Relaxed structures from a DFT study of interstitial H near the interface of amorphous Al2O3 on monolayer MoS2

They can include metastable forms and reference structures, such as a clean host or a free molecule. Learned potentials proposed many of the starting structures, and made any amorphous part.

A periodic cell (Al60H9Mo16O94S32, net moment 1 μB), relaxed in r2SCAN+rVV10:
211
Lattice="12.6898 0 0 0 10.9897 0 0 0 19.6064" pbc="T T T"
S 3.681 1.695 1.532
S 6.848 1.697 1.54
S 10.013 1.697 1.547
S 2.082 4.44 1.543
S 5.265 4.439 1.535
S 8.432 4.446 1.539
S 11.607 4.448 1.53
S 0.503 7.193 1.519
S 3.691 7.178 1.527
S 6.851 7.187 1.549
S 10.006 7.199 1.545
S 2.101 9.931 1.549
S 5.274 9.934 1.538
S 8.43 9.936 1.548
S 0.471 1.699 1.619
S 11.567 9.933 1.563
Mo 2.102 0.784 3.095
Mo 5.26 0.777 3.091
Mo 8.426 0.779 3.098
Mo 11.58 0.765 3.118
Mo 3.675 3.525 3.091
Mo 6.847 3.529 3.097
Mo 10.021 3.54 3.093
Mo 0.495 3.552 3.116
Mo 2.09 6.278 3.079
Mo 5.264 6.261 3.096
Mo 8.431 6.268 3.1
Mo 11.609 6.282 3.078
Mo 0.483 9.013 3.084
Mo 3.696 9.004 3.085
Mo 6.851 9.02 3.103
Mo 10.005 9.023 3.116
S 3.682 1.692 4.639
S 10.012 1.711 4.646
S 2.098 4.461 4.647
S 11.601 4.479 4.631
S 0.508 7.188 4.637
S 3.677 7.181 4.645
S 2.089 9.914 4.605
S 5.261 9.937 4.649
S 0.5 1.697 4.657
S 6.841 1.696 4.654
S 5.259 4.433 4.652
S 8.435 4.438 4.656
S 6.845 7.184 4.657
S 10.025 7.186 4.654
S 8.424 9.943 4.667
S 11.606 9.926 4.663
H 2.003 10.72 6.58
H 8.28 6.852 6.707
H 8.825 1.56 6.924
H 3.173 2.315 7.303
O 11.358 3.497 7.306
O 2.216 2.652 7.371
O 2.216 10.949 7.5
O 11.667 6.51 7.681
O 8.516 6.861 7.652
O 10.537 9.147 7.73
O 12.271 0.658 7.835
O 9.31 1.542 7.753
O 4.708 2.085 7.799
O 0.723 8.899 7.885
Al 11.059 1.983 8.017
O 6.688 4.584 8.026
O 3.922 4.854 8.041
Al 10.244 7.506 7.97
O 1.099 5.348 8.068
Al 12.058 4.8 8.154
Al 1.25 1.367 8.254
Al 0.766 7.141 8.276
O 2.719 7.601 8.329
Al 11.991 9.895 8.251
Al 5.289 3.639 8.393
Al 2.304 4.123 8.382
O 4.543 9.938 8.424
Al 2.486 9.409 8.467
Al 7.109 6.113 8.612
O 5.636 7.186 8.578
Al 5.17 0.651 8.684
Al 3.982 6.465 8.746
O 6.833 1.107 9.147
O 0.456 2.788 9.254
Al 8.578 1.444 9.408
Al 5.525 8.782 9.358
H 9.811 6.045 9.602
O 2.261 1.141 9.702
O 10.033 6.986 9.749
O 10.639 1.959 9.77
O 11.559 4.76 9.885
O 0.202 7.311 9.993
O 2.702 3.839 10.075
O 12.012 9.941 10.052
O 9.305 0.007 10.171
O 5.301 3.464 10.203
O 2.128 9.686 10.239
O 7.61 6.194 10.336
O 6.891 9.339 10.262
O 4.83 0.613 10.487
O 3.756 6.189 10.507
Al 1.688 2.543 10.624
O 8.008 2.586 10.663
Al 11.796 3.058 10.669
Al 11.043 0.269 10.791
Al 11.672 6.287 10.814
Al 3.111 0.19 10.938
Al 6.198 1.955 10.86
O 4.633 8.614 10.866
Al 0.569 8.845 10.916
Al 4.029 4.486 11.112
Al 8.214 10.079 11.135
O 12.441 1.222 11.386
Al 8.887 7.125 11.425
Al 3.438 7.577 11.617
O 0.558 3.336 11.822
Al 6.825 5.578 11.806
O 9.234 8.793 11.796
Al 5.609 9.953 11.772
O 7.039 0.164 12.027
O 10.569 3.477 12.046
O 10.258 6.181 12.023
O 2.545 1.691 12.111
Al 8.834 3.122 12.089
O 1.772 7.931 12.108
O 5.3 4.985 12.349
O 12.597 5.721 12.292
O 12.076 8.422 12.342
O 3.892 10.382 12.401
O 10.543 10.815 12.518
O 5.841 2.292 12.636
O 2.899 4.365 12.614
O 7.702 4.312 12.704
O 7.729 6.78 12.775
Al 0.678 1.623 12.861
Al 1.039 4.456 13.128
Al 10.948 4.902 13.095
Al 10.601 9.127 13.109
O 8.785 1.809 13.226
Al 0.52 7.185 13.172
O 6.197 9.01 13.195
O 4.029 7.148 13.267
Al 7.052 1.248 13.639
Al 3.189 2.711 13.639
O 1.337 0.047 13.67
Al 10.286 1.063 13.719
Al 6.029 3.809 13.76
Al 3.083 10.804 13.842
Al 3.475 5.585 13.984
O 11.967 1.569 14.091
O 1.454 2.868 14.143
Al 8.086 5.706 14.144
O 1.624 5.886 14.137
Al 4.902 8.377 14.184
O 12.185 4.368 14.329
O 9.638 4.819 14.313
O 9.434 8.611 14.476
O 3.704 1.261 14.626
O 4.279 3.893 14.553
O 12.158 7.157 14.68
O 6.841 2.605 14.845
O 6.534 5.248 14.816
Al 7.47 9.146 14.783
O 11.654 9.754 14.845
O 6.933 10.9 14.823
O 3.627 9.48 14.898
Al 0.227 10.949 15.036
O 9.752 0.453 15.234
Al 12.563 2.827 15.401
O 6.016 8.26 15.523
Al 0.02 5.645 15.704
O 3.757 6.01 15.721
O 8.417 6.552 15.758
Al 10.049 7.157 15.827
Al 12.537 8.366 15.999
Al 10.023 9.828 16.043
Al 9.87 4.361 16.057
O 1.142 9.602 16.058
O 0.491 1.268 16.235
O 10.776 2.838 16.242
Al 4.072 1.403 16.376
Al 4.255 4.417 16.45
O 10.969 5.701 16.407
O 8.248 9.619 16.441
O 0.632 4.114 16.521
Al 2.856 9.526 16.486
Al 6.964 2.744 16.615
Al 7.021 5.487 16.613
Al 7.055 0.015 16.674
Al 9.827 1.413 16.71
O 0.971 6.971 16.671
O 3.284 2.918 16.779
O 8.289 4.124 16.782
O 10.896 8.374 16.767
O 5.714 1.297 16.886
Al 2.688 6.643 17.01
O 5.836 4.079 17.053
O 2.988 0.178 17.172
O 8.136 1.441 17.166
Al 5.555 8.085 17.215
O 3.624 8.167 17.324
O 10.577 0.007 17.475
Al 1.947 3.741 17.602
Al 1.351 0.771 17.671
O 6.267 6.637 17.691
O 5.956 9.782 17.723
O 2.925 5.147 17.892
H 11.331 10.824 18.074
H 5.505 10.191 18.472
O 1.488 2.329 18.573
O 0.354 10.682 18.553
H 0.611 10.205 19.346
H 1.006 2.308 19.431

A periodic cell (Al60H9Mo16O94S32, charge -1), relaxed in r2SCAN+rVV10:
211
Lattice="12.6898 0 0 0 10.9897 0 0 0 19.6064" pbc="T T T"
S 3.648 1.799 1.541
S 6.82 1.825 1.546
S 2.054 4.534 1.525
S 5.229 4.569 1.541
S 8.404 4.582 1.543
S 11.571 4.558 1.54
S 0.447 7.296 1.532
S 5.301 10.09 1.454
S 11.529 10.059 1.545
S 0.447 1.804 1.626
S 9.986 1.821 1.558
S 3.624 7.331 1.558
S 6.803 7.319 1.557
S 9.964 7.332 1.551
S 2.072 10.001 1.579
S 8.399 10.063 1.557
Mo 2.065 0.876 3.103
Mo 5.246 0.86 3.095
Mo 8.397 0.906 3.106
Mo 11.551 0.866 3.126
Mo 3.643 3.638 3.093
Mo 0.484 3.666 3.121
Mo 6.827 3.666 3.102
Mo 9.982 3.665 3.103
Mo 2.007 6.348 3.086
Mo 5.215 6.392 3.102
Mo 8.391 6.403 3.104
Mo 11.556 6.395 3.089
Mo 0.38 9.107 3.1
Mo 3.808 9.219 3.092
Mo 6.791 9.174 3.109
Mo 9.994 9.166 3.126
S 3.653 1.797 4.635
S 11.569 4.588 4.643
S 0.458 7.284 4.649
S 3.612 7.334 4.626
S 2.069 9.985 4.592
S 0.475 1.8 4.663
S 6.811 1.824 4.659
S 9.984 1.833 4.653
S 2.075 4.558 4.671
S 5.222 4.561 4.654
S 8.403 4.578 4.665
S 6.801 7.314 4.662
S 9.977 7.314 4.663
S 5.288 10.096 4.742
S 8.39 10.069 4.675
S 11.568 10.054 4.706
H 2.045 10.742 6.553
H 8.389 6.957 6.784
H 8.81 1.435 6.91
H 3.135 2.306 7.284
O 2.187 2.649 7.387
O 11.289 3.502 7.359
O 2.216 10.954 7.494
O 9.291 1.472 7.743
O 11.656 6.541 7.744
O 8.547 6.886 7.742
O 12.262 0.656 7.834
O 4.696 2.08 7.8
O 10.534 9.138 7.771
O 0.737 8.896 7.885
Al 11.023 1.951 7.996
O 6.702 4.564 8.024
O 3.932 4.852 8.029
Al 12.039 4.837 8.077
O 1.076 5.325 8.073
Al 10.24 7.525 8.224
Al 11.998 9.883 8.227
Al 1.23 1.353 8.251
Al 0.765 7.139 8.273
O 2.724 7.584 8.312
Al 5.299 3.629 8.374
Al 2.322 4.135 8.354
Al 2.505 9.398 8.431
O 4.532 9.915 8.419
Al 7.138 6.092 8.606
O 5.645 7.164 8.579
Al 5.162 0.633 8.656
Al 3.993 6.46 8.736
O 6.826 1.066 9.134
O 0.416 2.773 9.298
Al 5.522 8.76 9.347
Al 8.57 1.385 9.403
O 2.221 1.119 9.708
O 10.604 1.917 9.753
H 10.477 4.782 9.838
O 11.447 4.772 9.891
O 10.122 7.166 9.945
O 2.707 3.835 10.048
O 0.275 7.281 9.998
O 12.053 9.926 10.048
O 5.304 3.456 10.193
O 2.161 9.659 10.22
O 9.291 10.943 10.198
O 7.599 6.155 10.33
O 6.874 9.317 10.265
O 4.808 0.623 10.455
O 3.734 6.177 10.502
Al 1.712 2.547 10.614
O 8.002 2.533 10.658
Al 11.809 2.895 10.706
Al 11.018 0.181 10.8
Al 6.18 1.93 10.841
Al 3.114 0.173 10.92
Al 11.573 6.575 10.93
O 4.628 8.585 10.858
Al 0.613 8.827 10.872
Al 4.034 4.474 11.098
Al 8.189 10.032 11.16
O 12.368 1.189 11.413
Al 8.91 7.085 11.355
Al 3.42 7.568 11.611
O 0.555 3.285 11.818
Al 6.824 5.552 11.8
Al 5.605 9.895 11.778
O 9.146 8.762 11.893
O 7.012 0.12 12.033
O 10.558 3.437 12.001
O 2.537 1.658 12.097
Al 8.824 3.064 12.09
O 10.212 6.144 12.132
O 1.757 7.966 12.14
O 11.98 8.243 12.222
O 5.29 4.965 12.349
O 12.586 5.679 12.255
O 3.898 10.363 12.383
O 10.572 10.721 12.531
O 5.832 2.253 12.623
O 2.901 4.31 12.589
O 7.686 4.256 12.682
O 7.726 6.733 12.764
Al 0.682 1.581 12.858
Al 1.036 4.417 13.109
Al 10.945 4.843 13.084
Al 10.56 9.026 13.099
O 8.798 1.731 13.206
Al 0.532 7.113 13.156
O 6.186 8.957 13.199
O 4.016 7.118 13.251
Al 7.046 1.192 13.63
Al 3.193 2.666 13.626
O 1.338 10.988 13.645
Al 10.297 0.984 13.714
Al 6.034 3.763 13.747
Al 3.088 10.754 13.832
Al 3.497 5.533 13.953
O 11.967 1.524 14.083
O 1.457 2.822 14.13
Al 8.103 5.644 14.113
O 1.643 5.84 14.096
Al 4.902 8.318 14.193
O 12.192 4.322 14.312
O 9.622 4.689 14.3
O 4.281 3.844 14.536
O 9.449 8.534 14.51
O 3.703 1.214 14.613
O 12.189 7.115 14.657
O 6.851 2.551 14.827
O 6.546 5.193 14.798
Al 7.473 9.087 14.782
O 11.673 9.686 14.82
O 6.948 10.844 14.819
O 3.635 9.437 14.89
Al 0.24 10.888 15.025
O 9.768 0.392 15.235
Al 12.566 2.774 15.397
O 6.02 8.214 15.529
Al 0.017 5.594 15.695
O 3.767 5.967 15.691
O 8.427 6.471 15.745
Al 10.036 7.115 15.837
Al 9.861 4.299 16.047
Al 12.553 8.312 15.985
O 1.16 9.543 16.028
Al 10.035 9.771 16.047
O 0.501 1.21 16.219
O 10.785 2.783 16.245
Al 4.073 1.353 16.368
Al 4.247 4.372 16.443
O 10.965 5.651 16.372
O 8.258 9.562 16.439
O 0.636 4.066 16.508
Al 2.867 9.481 16.485
Al 6.965 2.682 16.602
Al 7.022 5.421 16.594
Al 9.836 1.356 16.713
O 0.979 6.911 16.655
Al 7.058 10.943 16.679
O 3.28 2.865 16.761
O 8.286 4.058 16.782
O 10.917 8.319 16.763
O 5.72 1.241 16.861
O 5.831 4.018 17.025
Al 2.699 6.594 16.988
O 2.988 0.134 17.156
O 8.141 1.38 17.154
Al 5.563 8.031 17.225
O 3.632 8.113 17.305
O 10.596 10.939 17.467
Al 1.948 3.687 17.599
Al 1.352 0.722 17.671
O 6.269 6.57 17.668
O 5.964 9.723 17.731
O 2.944 5.091 17.851
H 11.342 10.76 18.077
O 0.378 10.586 18.515
O 1.472 2.28 18.561
H 5.643 10.073 18.578
H 1.026 2.259 19.448
H 0.611 10.229 19.379

A periodic cell (Al60H9Mo16O94S32, charge +1), relaxed in r2SCAN+rVV10:
211
Lattice="12.6898 0 0 0 10.9897 0 0 0 19.6064" pbc="T T T"
S 3.664 1.646 1.528
S 6.831 1.644 1.528
S 10.002 1.642 1.531
S 2.068 4.387 1.548
S 5.245 4.387 1.526
S 8.415 4.391 1.522
S 11.597 4.392 1.518
S 0.492 7.141 1.507
S 3.672 7.129 1.518
S 6.831 7.136 1.531
S 9.992 7.147 1.521
S 2.088 9.881 1.538
S 5.253 9.883 1.529
S 8.414 9.884 1.529
S 11.558 9.883 1.544
S 0.462 1.652 1.6
Mo 2.082 0.732 3.09
Mo 5.247 0.727 3.087
Mo 8.413 0.725 3.085
Mo 11.577 0.718 3.104
Mo 0.482 3.495 3.115
Mo 3.662 3.474 3.093
Mo 6.833 3.475 3.088
Mo 10.007 3.487 3.08
Mo 2.078 6.228 3.076
Mo 5.247 6.214 3.088
Mo 8.418 6.219 3.082
Mo 11.592 6.231 3.063
Mo 0.473 8.964 3.074
Mo 3.675 8.954 3.082
Mo 6.836 8.969 3.09
Mo 9.994 8.971 3.097
S 3.665 1.638 4.641
S 6.83 1.644 4.648
S 10 1.657 4.634
S 8.421 4.39 4.646
S 11.581 4.429 4.626
S 0.487 7.138 4.632
S 3.663 7.13 4.644
S 6.834 7.134 4.646
S 10.008 7.135 4.637
S 2.07 9.863 4.605
S 5.247 9.884 4.646
S 0.485 1.645 4.658
S 2.08 4.411 4.652
S 5.248 4.385 4.65
S 8.413 9.888 4.656
S 11.589 9.875 4.653
H 1.996 10.704 6.588
H 8.387 7.012 6.773
H 8.836 1.569 6.926
H 3.206 2.317 7.312
O 11.377 3.502 7.287
O 2.243 2.648 7.362
O 2.254 10.948 7.491
O 9.334 1.542 7.747
O 11.666 6.547 7.743
O 8.554 6.923 7.724
O 10.569 9.156 7.683
O 12.303 0.666 7.802
O 4.731 2.078 7.774
O 0.753 8.908 7.861
Al 11.088 1.986 8.002
O 6.69 4.588 7.979
O 3.918 4.852 8.037
O 1.093 5.343 8.028
Al 12.034 4.828 8.144
Al 1.278 1.364 8.245
Al 0.793 7.144 8.25
Al 10.263 7.556 8.192
Al 12.014 9.899 8.223
O 2.743 7.6 8.281
Al 5.294 3.644 8.371
Al 2.291 4.121 8.384
O 4.571 9.924 8.429
Al 2.517 9.401 8.458
Al 7.138 6.11 8.575
O 5.647 7.18 8.576
Al 5.185 0.643 8.671
Al 3.991 6.466 8.738
O 6.85 1.089 9.131
O 0.486 2.792 9.238
Al 8.59 1.427 9.394
Al 5.55 8.767 9.377
O 2.278 1.131 9.699
O 10.679 1.946 9.754
O 11.561 4.755 9.882
O 10.166 7.265 9.925
O 0.309 7.301 9.981
O 12.056 9.958 10.03
O 2.711 3.842 10.077
O 9.325 0.01 10.181
O 5.306 3.464 10.177
O 2.17 9.664 10.239
O 7.62 6.212 10.29
O 6.926 9.312 10.289
O 4.842 0.618 10.472
O 3.727 6.215 10.502
Al 1.702 2.536 10.617
Al 11.829 3.055 10.639
O 8.018 2.572 10.651
Al 11.628 6.379 10.664
Al 11.083 0.28 10.776
Al 6.195 1.957 10.839
Al 3.134 0.184 10.93
O 4.651 8.609 10.89
Al 0.583 8.846 10.894
Al 4.042 4.514 11.095
H 9.841 5.188 11.152
Al 8.877 7.238 11.249
Al 8.225 10.107 11.161
O 12.501 1.233 11.364
Al 3.411 7.598 11.624
O 0.564 3.368 11.804
Al 6.872 5.607 11.774
O 10.042 5.866 11.825
Al 5.626 9.942 11.785
O 9.203 8.84 11.896
O 7.031 0.172 12.033
O 10.565 3.398 12.044
O 2.569 1.71 12.105
Al 8.813 3.063 12.101
O 1.736 7.955 12.14
O 5.342 5.009 12.295
O 12.429 5.751 12.282
O 11.992 8.376 12.287
O 3.914 10.4 12.409
O 10.594 10.853 12.506
O 5.852 2.307 12.614
O 2.899 4.412 12.614
O 7.729 4.317 12.689
O 7.789 6.804 12.718
Al 0.703 1.629 12.859
Al 1.031 4.465 13.112
Al 10.981 4.81 13.092
Al 0.435 7.19 13.146
Al 10.6 9.177 13.129
O 6.208 9.008 13.21
O 8.776 1.783 13.258
O 4.001 7.16 13.3
Al 7.031 1.249 13.644
Al 3.208 2.724 13.603
O 1.364 0.065 13.672
Al 10.309 1.075 13.722
Al 6.073 3.839 13.696
Al 3.108 10.834 13.851
Al 3.399 5.621 13.999
O 11.992 1.579 14.086
O 1.48 2.885 14.124
Al 8.106 5.759 14.117
O 1.557 5.918 14.097
Al 4.901 8.398 14.188
O 12.201 4.345 14.322
O 9.677 4.88 14.295
O 4.326 3.907 14.483
O 9.442 8.651 14.506
O 3.711 1.3 14.643
O 12.071 7.153 14.674
O 6.836 2.631 14.828
O 6.552 5.281 14.796
Al 7.469 9.153 14.792
O 11.698 9.744 14.798
O 6.917 10.91 14.831
O 3.639 9.509 14.908
Al 0.242 10.964 15.028
O 9.79 0.439 15.235
Al 12.596 2.834 15.402
O 6.009 8.254 15.527
Al 0.027 5.656 15.704
O 8.457 6.58 15.736
O 3.634 5.9 15.793
Al 10.116 7.156 15.779
Al 9.902 4.374 16.045
Al 12.54 8.393 15.973
O 1.143 9.638 16.089
Al 9.996 9.82 16.066
O 0.501 1.282 16.231
O 10.791 2.841 16.221
Al 4.392 4.357 16.262
Al 4.069 1.446 16.398
O 10.995 5.696 16.428
O 0.667 4.128 16.493
Al 2.862 9.54 16.49
O 8.225 9.639 16.461
Al 7.003 2.768 16.594
Al 7.075 5.529 16.601
O 0.959 7.015 16.614
Al 7.044 0.038 16.676
Al 9.846 1.416 16.7
O 3.336 3.019 16.803
O 8.323 4.145 16.759
O 10.909 8.391 16.761
O 5.719 1.338 16.893
O 5.892 4.113 17.043
O 8.151 1.458 17.146
Al 2.637 6.637 17.106
O 2.997 0.206 17.184
Al 5.556 8.096 17.22
O 3.622 8.164 17.317
O 10.567 0.011 17.495
Al 1.968 3.829 17.629
Al 1.353 0.794 17.67
O 6.309 6.664 17.691
O 5.929 9.808 17.715
H 11.332 10.835 18.081
O 2.655 5.294 18.18
H 5.423 10.24 18.413
O 1.515 2.363 18.551
O 0.345 10.759 18.605
H 0.637 10.125 19.262
H 1.02 2.354 19.394

A periodic cell (Al60H9Mo16O94S32, charge +1), relaxed in r2SCAN+rVV10:
211
Lattice="12.6898 0 0 0 10.9897 0 0 0 19.6064" pbc="T T T"
S 3.495 1.67 1.511
S 6.659 1.671 1.508
S 9.828 1.67 1.517
S 1.889 4.418 1.534
S 5.071 4.416 1.507
S 8.241 4.419 1.504
S 11.423 4.42 1.505
S 0.317 7.167 1.494
S 3.497 7.157 1.507
S 6.656 7.164 1.516
S 9.821 7.175 1.507
S 1.922 9.903 1.532
S 5.081 9.907 1.515
S 8.241 9.911 1.513
S 11.39 9.915 1.524
S 0.288 1.685 1.579
Mo 11.405 0.748 3.089
Mo 1.907 0.762 3.072
Mo 5.077 0.753 3.069
Mo 8.238 0.754 3.069
Mo 0.306 3.522 3.102
Mo 3.488 3.501 3.072
Mo 6.657 3.502 3.069
Mo 9.831 3.514 3.064
Mo 5.073 6.24 3.073
Mo 8.243 6.246 3.065
Mo 1.903 6.256 3.065
Mo 11.418 6.257 3.052
Mo 0.299 8.991 3.06
Mo 3.505 8.98 3.072
Mo 6.664 8.996 3.077
Mo 9.823 9.001 3.079
S 0.313 1.673 4.644
S 3.496 1.665 4.618
S 6.657 1.673 4.631
S 9.819 1.684 4.622
S 1.907 4.435 4.639
S 5.071 4.408 4.631
S 8.245 4.417 4.627
S 11.403 4.453 4.616
S 0.312 7.166 4.619
S 3.49 7.155 4.633
S 6.66 7.158 4.633
S 9.833 7.165 4.619
S 1.894 9.894 4.587
S 5.077 9.914 4.633
S 8.241 9.917 4.639
S 11.416 9.905 4.638
H 2.045 10.597 6.569
H 8.422 6.998 6.727
H 9.109 1.831 7.022
H 3.193 2.288 7.258
O 2.233 2.6 7.336
O 11.38 3.505 7.338
O 2.336 10.858 7.459
O 4.717 1.952 7.74
O 6.554 4.449 7.704
O 11.617 6.58 7.737
O 8.508 6.839 7.683
O 10.525 9.136 7.746
O 12.38 0.618 7.843
O 9.503 1.592 7.868
O 0.757 8.878 7.869
O 3.818 4.752 8.09
Al 11.99 4.889 8.118
O 1.056 5.334 8.066
Al 1.377 1.264 8.218
Al 11.288 2.015 8.17
Al 10.203 7.537 8.244
Al 12.005 9.856 8.245
Al 5.196 3.542 8.308
Al 7.047 5.941 8.327
Al 0.767 7.131 8.303
O 2.739 7.545 8.311
O 4.652 9.828 8.428
Al 2.151 4.01 8.479
Al 2.536 9.336 8.467
O 5.657 7.056 8.612
Al 5.202 0.555 8.668
Al 3.949 6.372 8.758
O 6.867 1.054 9.146
O 0.536 2.773 9.198
Al 8.587 1.391 9.39
Al 5.623 8.682 9.384
O 2.388 1.08 9.66
O 10.921 1.937 9.938
H 7.766 4.459 9.913
O 11.577 4.835 9.865
O 7.539 5.423 10.019
O 10.036 7.181 9.964
O 0.239 7.322 10.014
O 12.063 9.907 10.031
O 5.298 3.384 10.123
O 9.405 0.07 10.216
O 2.648 3.727 10.156
O 2.22 9.627 10.236
O 7.029 9.229 10.268
O 4.889 0.525 10.48
O 3.737 6.143 10.517
O 8.08 2.671 10.56
Al 1.635 2.344 10.659
Al 11.833 3.282 10.676
Al 11.285 0.309 10.83
Al 6.196 1.901 10.829
Al 11.594 6.38 10.784
Al 3.171 0.13 10.948
O 4.741 8.536 10.904
Al 0.63 8.852 10.924
Al 4.008 4.424 11.087
Al 8.293 10.114 11.131
O 0.244 0.951 11.369
Al 9.16 7.323 11.508
Al 3.488 7.537 11.64
Al 6.861 5.477 11.677
O 0.535 3.255 11.849
Al 5.679 9.908 11.787
O 7.072 0.169 11.985
O 10.606 3.552 12.031
O 9.302 8.969 11.995
O 2.671 1.668 12.148
Al 8.901 3.109 12.051
O 1.831 7.915 12.127
O 12.645 5.707 12.248
O 10.358 6.295 12.217
O 5.349 4.923 12.253
O 12.149 8.471 12.359
O 3.966 10.332 12.426
O 7.765 6.755 12.462
O 10.771 10.924 12.531
O 5.913 2.289 12.599
O 2.918 4.391 12.637
O 7.764 4.303 12.66
Al 0.799 1.564 12.927
Al 1.067 4.444 13.1
Al 11.017 4.928 13.128
Al 0.536 7.18 13.147
O 8.849 1.787 13.17
O 6.286 8.995 13.22
Al 10.751 9.254 13.198
O 4.084 7.123 13.318
Al 7.11 1.257 13.62
Al 3.254 2.714 13.623
Al 10.37 1.116 13.735
Al 6.102 3.825 13.692
O 1.459 0.053 13.791
Al 3.198 10.83 13.874
Al 3.433 5.605 14.024
Al 8.159 5.725 13.999
O 12.054 1.602 14.102
O 1.532 2.876 14.151
O 1.612 5.894 14.153
Al 4.963 8.387 14.196
O 12.241 4.37 14.33
O 9.665 4.771 14.285
O 4.37 3.904 14.5
O 9.525 8.696 14.526
O 3.798 1.299 14.661
O 6.6 5.306 14.715
O 12.161 7.179 14.674
O 6.916 2.639 14.807
Al 7.534 9.172 14.812
O 6.987 10.929 14.819
O 3.7 9.496 14.937
O 11.755 9.776 14.852
Al 0.317 10.963 15.109
O 9.826 0.468 15.232
Al 12.643 2.853 15.411
O 6.068 8.282 15.539
O 8.491 6.621 15.592
Al 0.095 5.666 15.687
Al 10.155 7.19 15.736
O 3.692 5.91 15.811
Al 9.943 4.376 16.023
Al 12.595 8.38 16.012
Al 10.054 9.841 16.081
O 10.844 2.854 16.239
O 1.188 9.636 16.174
O 0.546 1.306 16.273
Al 4.412 4.358 16.288
Al 4.12 1.448 16.418
O 11.022 5.72 16.373
O 0.709 4.141 16.511
Al 7.125 5.56 16.522
Al 2.922 9.54 16.519
O 8.279 9.666 16.475
Al 7.061 2.798 16.578
Al 7.098 0.066 16.675
Al 9.896 1.436 16.706
O 8.364 4.189 16.745
O 1.011 7.011 16.651
O 3.371 3.01 16.826
O 10.951 8.391 16.77
O 5.777 1.362 16.89
O 5.943 4.142 16.995
O 8.201 1.49 17.147
Al 2.694 6.639 17.125
O 3.046 0.212 17.212
Al 5.62 8.112 17.23
O 3.684 8.165 17.346
O 10.613 0.029 17.498
Al 2.003 3.83 17.648
Al 1.402 0.804 17.706
O 6.405 6.682 17.658
O 5.98 9.83 17.721
H 11.388 10.868 18.078
O 2.733 5.282 18.185
H 5.479 10.257 18.426
O 1.554 2.374 18.589
O 0.349 10.811 18.642
H 0.611 10.083 19.208
H 0.998 2.381 19.392
